DFT results

crystal & method & remark & thermochemical threshold energy at 0 K [eV] \\
\hline
the gas-phase dissociative electron attachment e⁻ + SnMe(OMe)2 → SnMe(OMe) + OCH3⁻ & PBE0-D3(BJ)//ωB97X-D3(BJ) & not checked against measurements & 0.36 \\
electron-impact cracking of AlCl2(NH2) gas to AlCl2⁺ + NH2 + 2e⁻ & PBE0-D3(BJ)//ωB97X-D3(BJ) & not checked against measurements & 12.31 \\